{"formula": "La5Si3O", "sg": "P63/mcm", "xc": "r²SCAN", "volume-specific absorption cross-section σ_abs/V of a small sphere in H₂O (400–700 nm) [μm²/μm³]": 14, "volume-specific absorption cross-section σ_abs/V of a small sphere in H₂O (700–1350 nm) [μm²/μm³]": 6.6}
{"formula": "BiU3N4", "sg": "P4/mmm, no. 123", "xc": "r²SCAN", "volume-specific absorption cross-section σ_abs/V of a small sphere in H₂O (400–700 nm) [μm²/μm³]": 13, "volume-specific absorption cross-section σ_abs/V of a small sphere in H₂O (700–1350 nm) [μm²/μm³]": 5.9}
{"formula": "Y2Pd2Cu", "sg": "Immm, no. 71", "xc": "r²SCAN", "volume-specific absorption cross-section σ_abs/V of a small sphere in H₂O (400–700 nm) [μm²/μm³]": 22, "volume-specific absorption cross-section σ_abs/V of a small sphere in H₂O (700–1350 nm) [μm²/μm³]": 6.5}
{"formula": "Mo2SbSe2", "sg": "P2_1/m, no. 11", "xc": "r²SCAN", "volume-specific absorption cross-section σ_abs/V of a small sphere in H₂O (400–700 nm) [μm²/μm³]": 7.0, "volume-specific absorption cross-section σ_abs/V of a small sphere in H₂O (700–1350 nm) [μm²/μm³]": 3.9}
{"formula": "Au3AlSn2", "sg": "Pm, no. 6", "xc": "r²SCAN", "volume-specific absorption cross-section σ_abs/V of a small sphere in H₂O (400–700 nm) [μm²/μm³]": 9.6, "volume-specific absorption cross-section σ_abs/V of a small sphere in H₂O (700–1350 nm) [μm²/μm³]": 2.1}
{"formula": "AsP", "sg": "R-3m", "xc": "r2SCAN+rVV10", "volume-specific absorption cross-section σ_abs/V of a small sphere in H₂O (400–700 nm) [μm²/μm³]": 7.4, "volume-specific absorption cross-section σ_abs/V of a small sphere in H₂O (700–1350 nm) [μm²/μm³]": 3.0}
{"formula": "Sc2Fe3Co", "sg": "P6_3/mmc, no. 194", "xc": "r²SCAN", "volume-specific absorption cross-section σ_abs/V of a small sphere in H₂O (400–700 nm) [μm²/μm³]": 15, "volume-specific absorption cross-section σ_abs/V of a small sphere in H₂O (700–1350 nm) [μm²/μm³]": 4.1}
{"formula": "ScPdAuIn", "sg": "F-43m, no. 216", "xc": "r²SCAN", "volume-specific absorption cross-section σ_abs/V of a small sphere in H₂O (400–700 nm) [μm²/μm³]": 24, "volume-specific absorption cross-section σ_abs/V of a small sphere in H₂O (700–1350 nm) [μm²/μm³]": 4.4}
{"formula": "HgSnPo", "sg": "P4/nmm, no. 129", "xc": "r2SCAN+rVV10", "volume-specific absorption cross-section σ_abs/V of a small sphere in H₂O (400–700 nm) [μm²/μm³]": 9.9, "volume-specific absorption cross-section σ_abs/V of a small sphere in H₂O (700–1350 nm) [μm²/μm³]": 1.8}
{"formula": "TiWMn2", "sg": "P4/mmm, no. 123", "xc": "r²SCAN", "volume-specific absorption cross-section σ_abs/V of a small sphere in H₂O (400–700 nm) [μm²/μm³]": 6.6, "volume-specific absorption cross-section σ_abs/V of a small sphere in H₂O (700–1350 nm) [μm²/μm³]": 1.9}
{"formula": "Ti6Pt7Ga16", "sg": "Fm-3m, no. 225", "xc": "r²SCAN", "volume-specific absorption cross-section σ_abs/V of a small sphere in H₂O (400–700 nm) [μm²/μm³]": 12, "volume-specific absorption cross-section σ_abs/V of a small sphere in H₂O (700–1350 nm) [μm²/μm³]": 4.3}
{"formula": "Ti4AlC3", "sg": "P6_3/mmc, no. 194", "xc": "r²SCAN", "volume-specific absorption cross-section σ_abs/V of a small sphere in H₂O (400–700 nm) [μm²/μm³]": 12, "volume-specific absorption cross-section σ_abs/V of a small sphere in H₂O (700–1350 nm) [μm²/μm³]": 4.9}